formula  symmetry  method  energy relative to the composition-weighted average of Rb2Al2As2O and K2Al2As2O in their C2/m forms [meV/atom]
Al4 As4 K3 O2 Rb1  P1  r²SCAN  2.461